Calculated properties

InTlF₃ (space group I4/mmm), (100) slab, thickness t = 4.3 Å / HSE06 hybrid DFT / computed lowest direct bandgap 4.973 eV
TiZr₂GeO₈ (space group Imm2), (100) slab, thickness t = 9.9 Å / HISS / computed lowest direct bandgap 3.977 eV
SnBeSb₂, slab cut parallel to the (110) plane, ca. 11 Å thick, in the ordered crystal's own setting, outermost Sb sites occupied by P / HISS / computed lowest direct bandgap 0.804 eV
KBr3 (space group P-1) / HSE06 hybrid DFT / computed lowest direct bandgap 2.248 eV
CaHOAt (space group C2/m), (010) slab, thickness t = 6.2 Å / HSE06 hybrid DFT / computed lowest direct bandgap 4.168 eV
Ga₂HgSe₂, slab cut parallel to the (010) plane, thickness ≈ 9 Å, indexed as {11-20} in the underlying hexagonal cell, Te substituted for the outermost Se / sX-LDA / computed lowest direct bandgap 0.776 eV
AlBN₂ (space group R3m), (112̄0) slab, thickness t = 8.5 Å / r2SCAN meta-GGA / computed lowest direct bandgap 3.080 eV
In2Ga3P4As (space group Imm2), (100) surface, 6.0 Å film / HISS / computed lowest direct bandgap 1.612 eV
NaAgN2O4 (space group Fdd2), (100) surface, 5.8 Å film / r2SCAN meta-GGA (remark: doubtful: the cells may differ in a second way, such as a distortion that only some of them made, so their differences needn't come from the stated change) / computed lowest direct bandgap 2.550 eV
SnS (space group P2₁2₁2₁), (010) slab, thickness t = 8.9 Å / GW (G0W0@r²SCAN) / computed lowest direct bandgap 2.114 eV [measured: bulk SnS (orthorhombic, Pnma): smallest direct gap 1.3 eV (approximate)]
Ga₂Cs₂As₂O (space group C2/m), (110) slab, thickness t = 11.4 Å / DFT-LDA / computed lowest direct bandgap 1.116 eV
NiY₆Br₁₀ (space group P1̄), (010) slab, thickness t = 8.1 Å / r2SCAN meta-GGA / computed lowest direct bandgap 0.812 eV
ordered ScP₀.₅As₀.₅ (space group P6₃/mmc), (112̄0) slab, thickness t = 5.6 Å / HSE06 hybrid DFT / computed lowest direct bandgap 0.601 eV
ordered Zr₀.₇₅Ti₀.₂₅S₂ (space group R3̄m), two-dimensional structure, 3-layer slab / HSE12s / computed lowest direct bandgap 1.458 eV
Ag2AlF5 (space group Immm), (100) surface, 9.2 Å film / HSE06 hybrid DFT / computed lowest direct bandgap 3.643 eV
GaIn₄As₄Sb (space group Imm2), (100) slab, thickness t = 8.6 Å / AM05 / computed lowest direct bandgap 0.745 eV